Simulation summary

## NpPuI6 (space group C2/c)
r2SCAN+rVV10 results
net moment: 1.12 μB/atom

## KVAsI₆ (space group P312)
r2SCAN+U+rVV10 results
net moment: 0.00 μB/atom